First-principles data

| compound | symmetry | case | theory | remark | calculated band gap [eV] | measured |
|---|---|---|---|---|---|---|
| GaN | - | +4.5% shear, axes [0001] and [1$\bar{1}$00] | HSE06 | - | 3.1 | unstrained GaN (P63mc): band gap = 3.45 eV (298 K, direct) |
| K$_{2}$Na$_{2}$ZrS$_{3}$Se | Cm, no. 8 | - | r²SCAN | doubtful: the cells may differ in a second way, such as a distortion that only some of them made, so their differences needn't come from the stated change | 3.5 | - |
| NbSe$_{2}$Cl$_{2}$ | C2/m, no. 12 | - | r2SCAN+rVV10 | - | 0.8 | - |
| KNa$_{2}$Au$_{3}$SbP | R3m, no. 160 | - | HISS | - | 0.9 | - |
| W$_{2}$HfSi$_{2}$C$_{5}$ | P3m1, no. 156 | lattice fixed to that of W$_{2}$TiSi$_{2}$C$_{5}$ | HSE06 | - | 0.0 | - |
| Li$_{2}$PtO$_{2}$ | Immm, no. 71 | - | HSE06 | - | 3.5 | - |
| Co2GeS4 | I-42m | - | HSE06 | - | 2.9 | - |
| ZnSe | - | - | HSE06 | - | 2.4 | band gap = 2.58 eV (298 K, direct) |